Computed values

[r²SCAN] monoclinic intermetallic Ni5Pd2Pt2 (space group C2/m): Ni 3d orbital occupancy per atom = 8.7, Ni 3d-band center vs. EF (occupied states) = -2.15 eV, Pd 4d orbital occupancy per atom = 9.3, Pd 4d-band center vs. EF (occupied states) = -3.32 eV, Pt 5d orbital occupancy per atom = 9.1, Pt 5d-band center vs. EF (occupied states) = -3.54 eV
[r²SCAN] monoclinic intermetallic Ag4Al3 (space group Cm): Ag 4d orbital occupancy per atom = 9.8, Ag 4d-band center vs. EF (occupied states) = -5.63 eV, Al 3p orbital occupancy per atom = 2.4, Al 3p-band center vs. EF (occupied states) = -4.10 eV
[r2SCAN+rVV10] triclinic NpH3CPO5 (space group P-1): C 2p orbital occupancy per atom = 3.6, C 2p-band center vs. VBM (occupied states) = -4.19 eV, P 3p orbital occupancy per atom = 1.1, P 3p-band center vs. VBM (occupied states) = -5.71 eV, O 2p orbital occupancy per atom = 4.6, O 2p-band center vs. VBM (occupied states) = -3.35 eV
[r²SCAN] Ag6Si2O7 (space group C2/m): Ag 4d orbital occupancy per atom = 9.8, Ag 4d-band center vs. VBM (occupied states) = -2.66 eV, Si 3p orbital occupancy per atom = 0.9, Si 3p-band center vs. VBM (occupied states) = -5.58 eV, O 2p orbital occupancy per atom = 5.2, O 2p-band center vs. VBM (occupied states) = -4.13 eV